Computed values

Compound  Symmetry  System  Method  Remark  Result  lab value
ordered Ta$_{0.5}$Nb$_{0.5}$As$_{0.5}$P$_{0.5}$  Imm2, No. 44  neutral missing phosphorus atom, 36-atom cell  vdW-DF-cx  -  density of states within about 0.4 eV of the Fermi level 0.334 states/eV per atom  -
CoNiO2  R-3m  F substituting for O, 12.5% F  PBEsol  not the ground state; doubtful  density of states within about 0.4 eV of the Fermi level 0.999 states/eV per atom; spin polarisation near the Fermi level -55.82 %; net spin moment of the cell 17.66 μB; largest spin moment on one atom 2.456 μB  -
C3 Hf2 Mo2  R3m, No. 160  -  PBEsol  -  density of states within about 0.4 eV of the Fermi level 0.444 states/eV per atom  -
Co2 Nb1  Fd$\bar{3}$m, No. 227  neutral antisite niobium on the cobalt sublattice, 24-atom cell  PBEsol  -  density of states within about 0.4 eV of the Fermi level 1.380 states/eV per atom  -
La1 Te3  -  freestanding sheet  PBE  -  density of states within about 0.4 eV of the Fermi level 0.269 states/eV per atom  -
Ag3 Sb1  Pmmn, No. 59  under +2% of biaxial strain in the (010) plane  PBEsol  -  density of states within about 0.4 eV of the Fermi level 0.252 states/eV per atom  -
cubic K$_2$OsBr$_6$  -  neutral missing osmium atom, 36-atom cell  PBE  -  density of states within about 0.4 eV of the Fermi level 0.631 states/eV per atom; spin polarisation near the Fermi level -28.56 %; net spin moment of the cell 7.963 μB; largest spin moment on one atom 1.706 μB  -
Al2Cu  P-3m1  under +2% of biaxial strain in the (0001) plane ({111} on the underlying cubic axes)  PBE  -  density of states within about 0.4 eV of the Fermi level 0.297 states/eV per atom  -
ordered MoSe$_{0.75}$Te$_{1.25}$  Pm, No. 6  tungsten atom occupying a molybdenum lattice site (site 3 of 4), 1 in 8  r2SCAN  -  density of states within about 0.4 eV of the Fermi level 0.305 states/eV per atom  -
Nb1 S2 Se2 Sn1  P2/m, No. 10  nitrogen atom occupying a sulfur lattice site, 1 in 8  optB88-vdW  -  density of states within about 0.4 eV of the Fermi level 0.292 states/eV per atom  -
Ta2AgAl5  P4/mmm  -  SCAN  -  density of states within about 0.4 eV of the Fermi level 0.529 states/eV per atom  -
RhCo  P-6m2  Ni substituting for Co, under +2% of biaxial strain in the (0001) plane, 5.56% Ni  PBEsol  -  density of states within about 0.4 eV of the Fermi level 1.252 states/eV per atom; spin polarisation near the Fermi level -8.73 %; net spin moment of the cell 42.78 μB; largest spin moment on one atom 1.939 μB  -
Li  Fm-3m  -  PBEsol  -  density of states within about 0.4 eV of the Fermi level 0.474 states/eV per atom  -
C1 Ge1 Si2  R3m, No. 160  -  LDA  -  density of states within about 0.4 eV of the Fermi level 0.115 states/eV per atom  -
N3 Nb2 Ta1  P$\bar{6}$m2, No. 187  -  PBEsol  -  density of states within about 0.4 eV of the Fermi level 0.111 states/eV per atom  -
Mo2 Si8 Ta1 W1  Pmmm, No. 47  -  optB88-vdW  -  density of states within about 0.4 eV of the Fermi level 0.227 states/eV per atom  -
Al3 O6 Ti1  R3, No. 146  neutral missing aluminum atom (site 1 of 3), 40-atom cell  PBE  doubtful  density of states within about 0.4 eV of the Fermi level 0.131 states/eV per atom; spin polarisation near the Fermi level 72.92 %  -
In  R$\bar{3}$m, No. 166  -  LDA  -  density of states within about 0.4 eV of the Fermi level 0.408 states/eV per atom  -
Al10 Mo1 Ti1  R$\bar{3}$, No. 148  germanium atom occupying an aluminum lattice site (next to 9 Al and 3 Ti), 1 in 40  r2SCAN  -  density of states within about 0.4 eV of the Fermi level 0.354 states/eV per atom  -
PdNiSi2  P21/m  neutral Ni vacancy, 32-atom cell  PBE  -  density of states within about 0.4 eV of the Fermi level 0.317 states/eV per atom  -
Ni1 O1  I4/mmm, No. 139  under +2.4% of biaxial strain in the (001) plane  vdW-DF  not the ground state  density of states within about 0.4 eV of the Fermi level 0.505 states/eV per atom; spin polarisation near the Fermi level -14.81 %; largest spin moment on one atom 1.515 μB  unstrained Ni1 O1 (NaCl type): ordered moment 1.8 μB (for Ni, low temperature, neutron diffraction)
L10 NiFe  -  under +0.75% of biaxial strain in the (001) plane  MS2  -  density of states within about 0.4 eV of the Fermi level 0.620 states/eV per atom; spin polarisation near the Fermi level -43.33 %; largest spin moment on one atom 2.736 μB  unstrained Fe0.5Ni0.5 (alloy, Fm-3m): ordered moment 2.6 μB (for Fe, neutron diffraction and magnetometry)
Hg1 Li4 Rh2 Si1  R3m, No. 160  -  MS2  -  density of states within about 0.4 eV of the Fermi level 0.382 states/eV per atom  -
Al8 Cu1 Pt3  Cmmm, No. 65  lead atom occupying an aluminum lattice site (next to 4 Pt), 1 in 16  optB88-vdW  -  density of states within about 0.4 eV of the Fermi level 0.369 states/eV per atom  -
Al3 Cu2  I4/mmm, No. 139  -  r2SCAN  -  density of states within about 0.4 eV of the Fermi level 0.314 states/eV per atom  -
N1 Zr1  P6$_3$/mmc, No. 194  niobium atom occupying a zirconium lattice site, 1 in 18  r2SCAN  -  density of states within about 0.4 eV of the Fermi level 0.270 states/eV per atom  -
Sc1 Sn3  P6$_3$/mmc, No. 194  lutetium atom occupying a scandium lattice site, 25% Lu  WC  -  density of states within about 0.4 eV of the Fermi level 0.559 states/eV per atom  -
Al3 As1 Ga1 N3  Amm2, No. 38  -  PBEsol  doubtful: the k-mesh, or the interpolation on it, may be too coarse  density of states within about 0.4 eV of the Fermi level 0.098 states/eV per atom  -
W4GeSi7  Amm2  As substituting for Si (site 3 of 5), 1 in 14  revPBE  -  density of states within about 0.4 eV of the Fermi level 0.186 states/eV per atom  -
NiAg  R-3m  In substituting for Ag, 1 in 16  PBE  doubtful  density of states within about 0.4 eV of the Fermi level 1.017 states/eV per atom; spin polarisation near the Fermi level -8.22 %; net spin moment of the cell 0.941 μB  -
Mo2 N3 Ta1  R32, No. 155  -  PBE  -  density of states within about 0.4 eV of the Fermi level 0.506 states/eV per atom  -
Bi1 La2  I4/mmm, No. 139  hafnium atom occupying a lanthanum lattice site (5-fold site), 1 in 20  revPBE  -  density of states within about 0.4 eV of the Fermi level 1.139 states/eV per atom  -